{"compound": "K2Pb2O3", "space_group": "I213", "method": "DD-r²SCANH with spin-orbit coupling", "computed band gap Eg [eV]": 2.43}
{"compound": "ordered InSb0.5P0.5", "space_group": "I-42d, no. 122", "method": "HSE06", "computed band gap Eg [eV]": 0.76}
{"compound": "Ag3SbSe4", "space_group": "Pmn21, no. 31", "system": "(1 1 0) face", "method": "r²SCAN+rVV10", "surface energy σ [J/m²]": 0.32}
{"compound": "intermetallic La2PdCu3", "space_group": "Imm2, no. 44", "method": "r²SCAN", "density ρ [g/cm^3]": 7.54, "energy relative to the most stable decomposition products [meV per atom]": 12, "crystal binding energy relative to isolated atoms [eV atom⁻¹]": 4.32, "DOS at the Fermi level [per eV per atom]": 0.75}
{"compound": "Sc2GeTe4", "space_group": "C2/m, no. 12", "method": "r²SCAN", "heat of formation [eV atom⁻¹]": -1.00}
{"compound": "La2MgGeO6", "space_group": "P21/c", "method": "PBEsol", "bulk modulus B0 [GPa]": 150}
{"compound": "GaSiS3", "space_group": "P-31m", "method": "r²SCAN+rVV10", "density ρ [g/cm^3]": 3.23, "energy relative to the most stable decomposition products [meV per atom]": 107, "crystal binding energy relative to isolated atoms [eV atom⁻¹]": 4.07}
{"compound": "zinc indium gallium selenide ZnInGaSe4", "space_group": "I-4, no. 82", "method": "r²SCANh", "ε_inf": 6.28, "lowest Γ-point optical vibrational wavenumber [cm^-1]": 74, "maximum phonon frequency ω_max at Γ (with NAC) [cm^-1]": 269}